{"compound": "silver–indium neutral-atom pair in isolation", "system": "lowest state found, impact parameter b = 0, vs. E_cm", "method": "scalar-relativistic Hartree-Fock", "remark": "not checked against measurements", "turning-point distance for a collision energy of 1000 eV [Å]": 0.714, "turning-point distance for a collision energy of 3000 eV [Å]": 0.516}
{"compound": "an isolated pair of neutral W atoms", "system": "lowest electronic state found, head-on collision, by centre-of-mass energy", "method": "scalar-relativistic ωB97M-V", "remark": "not checked against measurements; lacks spin-orbit coupling, which matters here", "turning-point distance for a collision energy of 1 eV [Å]": 1.714, "turning-point distance for a collision energy of 3 eV [Å]": 1.660, "turning-point distance for a collision energy of 10 eV [Å]": 1.547, "turning-point distance for a collision energy of 30 eV [Å]": 1.394, "turning-point distance for a collision energy of 100 eV [Å]": 1.184}
{"compound": "fluorine–gallium neutral-atom pair in isolation", "system": "lowest state found, impact parameter b = 0, vs. E_cm", "method": "scalar-relativistic PBE0", "remark": "not checked against measurements", "turning-point distance for a collision energy of 1000 eV [Å]": 0.4078, "turning-point distance for a collision energy of 3000 eV [Å]": 0.2651}
{"compound": "silicon–osmium neutral-atom pair in isolation", "system": "lowest state found, impact parameter b = 0, vs. E_cm", "method": "scalar-relativistic r2SCAN", "remark": "not checked against measurements", "turning-point distance for a collision energy of 300 eV [Å]": 0.800, "turning-point distance for a collision energy of 1000 eV [Å]": 0.567, "turning-point distance for a collision energy of 3000 eV [Å]": 0.3977}
{"compound": "yttrium–rhenium neutral-atom pair in isolation", "system": "lowest state found, impact parameter b = 0, vs. E_cm", "method": "scalar-relativistic MP2", "remark": "not checked against measurements; lacks spin-orbit coupling, which matters here", "turning-point distance for a collision energy of 30 eV [Å]": 1.395, "turning-point distance for a collision energy of 100 eV [Å]": 1.163}
{"compound": "an isolated pair of neutral Sc and W atoms", "system": "lowest electronic state found, head-on collision, by centre-of-mass energy", "method": "scalar-relativistic CCSD(T)", "remark": "not checked against measurements; lacks spin-orbit coupling, which matters here; less sure, as one determinant describes the pair poorly", "turning-point distance for a collision energy of 1 eV [Å]": 1.743, "turning-point distance for a collision energy of 3 eV [Å]": 1.657}
{"compound": "an isolated pair of neutral Na and Co atoms", "system": "lowest electronic state found, head-on collision, by centre-of-mass energy", "method": "scalar-relativistic CCSD(T)", "remark": "not checked against measurements", "turning-point distance for a collision energy of 1000 eV [Å]": 0.4174}
{"compound": "chromium–cobalt neutral-atom pair in isolation", "system": "lowest state found, impact parameter b = 0, vs. E_cm", "method": "scalar-relativistic Hartree-Fock", "remark": "not checked against measurements", "turning-point distance for a collision energy of 3 eV [Å]": 1.947, "turning-point distance for a collision energy of 10 eV [Å]": 1.547, "turning-point distance for a collision energy of 30 eV [Å]": 1.188, "turning-point distance for a collision energy of 100 eV [Å]": 0.912, "turning-point distance for a collision energy of 300 eV [Å]": 0.701, "turning-point distance for a collision energy of 1000 eV [Å]": 0.513}
{"compound": "aluminum–chromium neutral-atom pair in isolation", "system": "lowest state found, impact parameter b = 0, vs. E_cm", "method": "scalar-relativistic r2SCAN", "remark": "not checked against measurements", "turning-point distance for a collision energy of 1000 eV [Å]": 0.4326, "turning-point distance for a collision energy of 3000 eV [Å]": 0.2831}
{"compound": "calcium–zinc neutral-atom pair in isolation", "system": "lowest state found, impact parameter b = 0, vs. E_cm", "method": "scalar-relativistic r2SCAN", "remark": "not checked against measurements", "turning-point distance for a collision energy of 1 eV [Å]": 2.382, "turning-point distance for a collision energy of 3 eV [Å]": 2.000, "turning-point distance for a collision energy of 10 eV [Å]": 1.575, "turning-point distance for a collision energy of 30 eV [Å]": 1.261, "turning-point distance for a collision energy of 100 eV [Å]": 0.965, "turning-point distance for a collision energy of 300 eV [Å]": 0.721}
{"compound": "selenium–lanthanum neutral-atom pair in isolation", "system": "lowest state found, impact parameter b = 0, vs. E_cm", "method": "scalar-relativistic CCSD(T)", "remark": "not checked against measurements; less sure, as one determinant describes the pair poorly", "turning-point distance for a collision energy of 30 eV [Å]": 1.514, "turning-point distance for a collision energy of 1000 eV [Å]": 0.684}
{"compound": "lanthanum–thallium neutral-atom pair in isolation", "system": "lowest state found, impact parameter b = 0, vs. E_cm", "method": "scalar-relativistic MP2", "remark": "not checked against measurements", "turning-point distance for a collision energy of 300 eV [Å]": 1.049, "turning-point distance for a collision energy of 3000 eV [Å]": 0.580}
{"compound": "oxygen–gallium neutral-atom pair in isolation", "system": "lowest state found, impact parameter b = 0, vs. E_cm", "method": "scalar-relativistic MP2", "remark": "not checked against measurements", "turning-point distance for a collision energy of 1000 eV [Å]": 0.3938}
{"compound": "cobalt–tantalum neutral-atom pair in isolation", "system": "lowest state found, impact parameter b = 0, vs. E_cm", "method": "scalar-relativistic r2SCAN", "remark": "not checked against measurements", "turning-point distance for a collision energy of 300 eV [Å]": 0.840, "turning-point distance for a collision energy of 1000 eV [Å]": 0.639, "turning-point distance for a collision energy of 3000 eV [Å]": 0.4647}
{"compound": "silicon–hafnium neutral-atom pair in isolation", "system": "lowest state found, impact parameter b = 0, vs. E_cm", "method": "scalar-relativistic PBE0", "remark": "not checked against measurements; lacks spin-orbit coupling, which matters here", "turning-point distance for a collision energy of 1 eV [Å]": 1.808, "turning-point distance for a collision energy of 3 eV [Å]": 1.721, "turning-point distance for a collision energy of 10 eV [Å]": 1.538, "turning-point distance for a collision energy of 30 eV [Å]": 1.305, "turning-point distance for a collision energy of 100 eV [Å]": 1.036}
{"compound": "sodium–hafnium neutral-atom pair in isolation", "system": "lowest state found, impact parameter b = 0, vs. E_cm", "method": "scalar-relativistic ωB97M-V", "remark": "not checked against measurements", "turning-point distance for a collision energy of 300 eV [Å]": 0.735, "turning-point distance for a collision energy of 1000 eV [Å]": 0.522, "turning-point distance for a collision energy of 3000 eV [Å]": 0.3587}
{"compound": "cobalt–arsenic neutral-atom pair in isolation", "system": "lowest state found, impact parameter b = 0, vs. E_cm", "method": "scalar-relativistic CCSD(T)", "remark": "not checked against measurements; less sure, as one determinant describes the pair poorly", "turning-point distance for a collision energy of 100 eV [Å]": 0.997}
{"compound": "tin–iodine neutral-atom pair in isolation", "system": "lowest state found, impact parameter b = 0, vs. E_cm", "method": "scalar-relativistic ωB97M-V", "remark": "not checked against measurements", "turning-point distance for a collision energy of 1000 eV [Å]": 0.740, "turning-point distance for a collision energy of 3000 eV [Å]": 0.532}
{"compound": "oxygen–iridium neutral-atom pair in isolation", "system": "lowest state found, impact parameter b = 0, vs. E_cm", "method": "scalar-relativistic LDA", "remark": "not checked against measurements; lacks spin-orbit coupling, which matters here", "turning-point distance for a collision energy of 1 eV [Å]": 1.282, "turning-point distance for a collision energy of 3 eV [Å]": 1.253, "turning-point distance for a collision energy of 10 eV [Å]": 1.179, "turning-point distance for a collision energy of 30 eV [Å]": 1.054, "turning-point distance for a collision energy of 100 eV [Å]": 0.865}
{"compound": "beryllium–tin neutral-atom pair in isolation", "system": "lowest state found, impact parameter b = 0, vs. E_cm", "method": "scalar-relativistic ωB97M-V", "remark": "not checked against measurements", "turning-point distance for a collision energy of 1 eV [Å]": 1.807, "turning-point distance for a collision energy of 3 eV [Å]": 1.656, "turning-point distance for a collision energy of 10 eV [Å]": 1.396, "turning-point distance for a collision energy of 30 eV [Å]": 1.094, "turning-point distance for a collision energy of 100 eV [Å]": 0.805, "turning-point distance for a collision energy of 300 eV [Å]": 0.583}
{"compound": "an isolated pair of neutral Ca and Y atoms", "system": "lowest electronic state found, head-on collision, by centre-of-mass energy", "method": "scalar-relativistic CCSD(T)", "remark": "not checked against measurements", "turning-point distance for a collision energy of 10 eV [Å]": 1.746, "turning-point distance for a collision energy of 30 eV [Å]": 1.417, "turning-point distance for a collision energy of 100 eV [Å]": 1.084, "turning-point distance for a collision energy of 300 eV [Å]": 0.819, "turning-point distance for a collision energy of 1000 eV [Å]": 0.560}
{"compound": "potassium–iridium neutral-atom pair in isolation", "system": "lowest state found, impact parameter b = 0, vs. E_cm", "method": "scalar-relativistic LDA", "remark": "not checked against measurements; lacks spin-orbit coupling, which matters here", "turning-point distance for a collision energy of 1 eV [Å]": 1.738, "turning-point distance for a collision energy of 3 eV [Å]": 1.654, "turning-point distance for a collision energy of 10 eV [Å]": 1.498, "turning-point distance for a collision energy of 30 eV [Å]": 1.307, "turning-point distance for a collision energy of 100 eV [Å]": 1.063}
{"compound": "lithium–titanium neutral-atom pair in isolation", "system": "lowest state found, impact parameter b = 0, vs. E_cm", "method": "scalar-relativistic r2SCAN", "remark": "not checked against measurements", "turning-point distance for a collision energy of 300 eV [Å]": 0.4183, "turning-point distance for a collision energy of 1000 eV [Å]": 0.2536, "turning-point distance for a collision energy of 3000 eV [Å]": 0.1385}
{"compound": "an isolated pair of neutral Te and Ta atoms", "system": "lowest electronic state found, head-on collision, by centre-of-mass energy", "method": "scalar-relativistic Hartree-Fock", "remark": "not checked against measurements; lacks spin-orbit coupling, which matters here", "turning-point distance for a collision energy of 1 eV [Å]": 2.083, "turning-point distance for a collision energy of 3 eV [Å]": 2.003, "turning-point distance for a collision energy of 10 eV [Å]": 1.818, "turning-point distance for a collision energy of 30 eV [Å]": 1.578, "turning-point distance for a collision energy of 100 eV [Å]": 1.272}